Computed values

We ran HSE06 hybrid DFT on neutral antisite Mn on the S sublattice in Zr6MnS2 (P31m) (27-atom cell, chemical potentials of the pure elements) (remark: doubtful: it includes the strain energy of another functional's geometry) and found that its formation energy is 4.55 eV.
We ran DFT-LDA on a neutral Ga self-interstitial in Ga3AlPAs3 (Pc) (32-atom cell, chemical potentials of the pure elements) (remark: doubtful: it includes the strain energy of another functional's geometry) and found that its formation energy is 1.98 eV.